Simulation summary

- Cl-terminated Si(100)-(2×1) (one Cl per dimer atom), band of the Si-Cl stretch of Cl bonded to Si (the higher in wavenumber of 2 such; one mode per cell), 1.2 nm² supercell: DFT-PBEsol (remark: not checked against measurements) integrated IR absorption intensity per cell, polarised along the surface normal 93 km/mol